First-principles data

compound & symmetry & method & real part ε$_1$ of the complex permittivity for 633 nm light & ε″(633 nm) \\
\hline
hexagonal Bi2Ge2Te5 & P-3m1 & r2SCAN+rVV10 & 13 & 55 \\
Y2SbS & R-3m & r2SCAN+rVV10 & 3.6 & 6.4 \\
Rh$_5$SnAs & P4/mmm & r2SCAN & -1.3 & 28 \\
WRu6Al5 & Cmmm & r2SCAN & 11 & 13 \\
Sr$_2$Pt$_4$Ga$_3$Bi & P$\bar{4}$m2 & r2SCAN & -11 & 17 \\
La$_2$AgAu$_4$Al$_3$ & P$\bar{4}$m2 & r2SCAN & -6.6 & 15 \\
BaNi$_2$SnSb & P4/nmm & r2SCAN & -3.3 & 9.1 \\
Cs2HgBr & Cmcm & r2SCAN+rVV10 & 1.3 & 2.3 \\
AgAu$_5$Al$_2$ & Immm & r2SCAN & -17 & 14 \\
Y$_3$Cu$_2$Zn & P$\bar{3}$m1 & r2SCAN & -1.5 & 9.9 \\
V6IrGe & Pm-3 & r2SCAN & -5.1 & 34 \\
hexagonal YMn₆Ga₂Sn₄ & P6/mmm & r2SCAN & -4.5 & 20 \\
La2SeS & R-3m & r2SCAN+rVV10 & -2.7 & 2.2 \\
tetragonal Au₅AlBi & P4/mmm & r2SCAN & -19 & 14 \\
La$_6$CoIn$_2$ & C2/m & r2SCAN & -2.6 & 19 \\
Pd$_4$CuIn & C2/m & r2SCAN & -7.7 & 16 \\